Calculated properties

Compound	Space group	Case	Method	Remark	Substitutional energy [eV]
wollastonite (CaSiO3)	P-1	Ga substituting for Si (site 2 of 3), 1 in 6	DFT-LDA	doubtful: it includes the strain energy of another functional's geometry	6.05